- Sc2Ni3Ga in P63/mmc: DFT (r2SCAN) electrons per atom (filled shells, Sc 3d) 1.9, band centre from the Fermi level (filled shells, Sc 3d) -2.19 eV, electrons per atom (filled shells, Ni 3d) 8.8, band centre from the Fermi level (filled shells, Ni 3d) -2.12 eV, electrons per atom (filled shells, Ga 4s) 1.3, band centre from the Fermi level (filled shells, Ga 4s) -7.32 eV
- Ce2Th3O9 in I-4m2: r2SCAN+U electrons per atom (filled shells, Ce 5d) 1.2, band centre from the valence band top (filled shells, Ce 5d) -4.57 eV, electrons per atom (filled shells, Ce 4f) 1.2, band centre from the valence band top (filled shells, Ce 4f) -0.54 eV, electrons per atom (filled shells, Th 6d) 1.3, band centre from the valence band top (filled shells, Th 6d) -5.16 eV
- monoclinic AgBiF<sub>5</sub> in C2/c: DFT (r2SCAN) electrons per atom (filled shells, F 2p) 5.6, band centre from the valence band top (filled shells, F 2p) -3.42 eV
- SrAl2Cm2O7 in I4/mmm: DFT (r2SCAN) electrons per atom (filled shells, Al 3p) 0.7, band centre from the valence band top (filled shells, Al 3p) -4.49 eV, electrons per atom (filled shells, Cm 6d) 1.2, band centre from the valence band top (filled shells, Cm 6d) -3.13 eV, electrons per atom (filled shells, Cm 5f) 7.1, band centre from the valence band top (filled shells, Cm 5f) -1.05 eV